Simulation summary

Crystal	Symmetry	Case	Functional	Result	expt.
inverse spinel CoFe2O4	Imma, No. 74	transition: Curie	r²SCAN+U fit to orders	mean-field Curie temperature by the fit to orders 943 K	-
LiSb(BO3)2	P63/m	-	PBEsol	net magnetic moment 0.0 μB per atom	-
F3 Li1 V1	Cmc21, No. 36	-	HSE06	band gap by HSE06 4.02 eV	-
Heusler Co2ZnGe	-	-	PBE	net magnetic moment 0.0 μB per atom	-
double perovskite LiLa2ReO6	-	-	a test of r²SCAN's magnetic order (no splitting calculated)	mean altermagnetic splitting in HSE06 0.000 eV	-
FeMoO4	P-1	-	r²SCAN+U	spin polarisation of a current along its best direction 0.0 %; largest altermagnetic splitting 0.00 eV; mean altermagnetic splitting 0.000 eV; lead of the best altermagnetic order over the best other 0.0 meV per magnetic atom	-
Co1 H1 O2	P21/c, No. 14	-	r²SCAN+U+rVV10	density 4.88 g/cm³; energy above competing phases 32 meV/atom	Co1 H1 O2 (R-3m): density 4.72 g/cm³
Al4 Fe1 W1	F222, No. 22	-	r2SCAN	net magnetic moment 0.3 μB per atom	-
Ca6WMoO12	P-1	-	r2SCAN	volume 13 Å³ per atom	-
Ga8 Pd3 U3	C2/m, No. 12	-	r2SCAN	volume 19 Å³ per atom	-
Al2 Pd5 Y1	I4/mmm, No. 139	-	r2SCAN	density 8.92 g/cm³; energy above competing phases -53 meV/atom; cohesive energy 4.93 eV/atom; states at Fermi level 0.24 per eV per atom	-
Ag3 S3 Sb1	R3, No. 146	-	r²SCAN+rVV10	density 5.44 g/cm³; cohesive energy 3.08 eV/atom	Ag3 S3 Sb1 (pyrargyrite, R3c): density 5.85 g/cm³ (298 K)